Computed values

Calculations on the aqueous conversion of [Ce(C4H5NO4)(H2O)6]⁺ (tricapped trigonal prismatic, doublet, ligand bound by 1 amine N and 2 carboxyl O) to [Ce(C4H5NO4)(H2O)5]⁺ (dodecahedral, doublet, ligand bound by 1 amine N and 2 carboxyl O) (balanced by liquid water; ligand, in any protonation state: L-aspartate) with ωB97M-V/SMD//B3LYP-D4 with no outer waters (remark: not checked against measurements) yield a standard Gibbs free energy change at 25 °C of 0.0 kJ/mol.
With r2SCAN-D4/SMD//B3LYP-D4 with no outer waters, we obtain for the aqueous conversion of [Co(C2H8N2)3]²⁺ (octahedral, quartet, ligand bound by 6 amine N) to [Co(C2H8N2)3(H2O)]²⁺ (octahedral, quartet, ligand bound by 5 amine N) (balanced by liquid water; ligand, in any protonation state: ethylenediamine) (remark: not checked against measurements) a standard Gibbs free energy change at 25 °C of 26.9 kJ/mol.
Calculations on the aqueous conversion of [Bi(C2H3O2)(OH)(H2O)4]⁺ (pentagonal pyramidal, singlet, ligand bound by 1 carboxyl O) to [Bi(C2H3O2)(OH)(H2O)6]⁺ (dodecahedral, singlet, ligand bound by 1 carboxyl O) (balanced by liquid water; ligand, in any protonation state: acetate) with ωB97M-V/SMD//B3LYP-D4 with 12 explicit outer waters and a learned potential's vibrations (remark: not checked against measurements; unsure by about 10 kJ/mol) yield a standard Gibbs free energy change at 25 °C of 19.0 kJ/mol.
With r2SCAN-D4/SMD//B3LYP-D4 with no outer waters, we obtain for the aqueous conversion of [Ce(C7H5O2)(H2O)7]²⁺ (capped square antiprismatic, doublet, ligand bound by 2 carboxyl O) to [Ce(C7H5O2)(H2O)6]²⁺ (dodecahedral, doublet, ligand bound by 2 carboxyl O) (balanced by liquid water; ligand, in any protonation state: benzoate) (remark: not checked against measurements; Ce's f orbital was held fixed, which can move it by several kJ/mol) a standard Gibbs free energy change at 25 °C of 6.1 kJ/mol.